First-principles data

When a Zn atom (bonded to 3 O; 3.86 Å from the defect) at an O vacancy holding one H (charge -1; as H on metal; the missing O was bonded to 3 In and 1 Zn; nearest metals Zn at 1.6 Å, In at 1.9 Å, In at 2.4 Å, In at 2.4 Å and Ga at 3.5 Å) in glassy InGaZnO4 is calculated with r2SCAN (remark: such values missed their lab check; a learned potential made the glass; metals trap two of the electrons, and in HSE06 such forms are almost never as stable as charge +1), the C_Q(⁶⁷Zn) is 49.1 MHz and the EFG asymmetry parameter η is 0.11.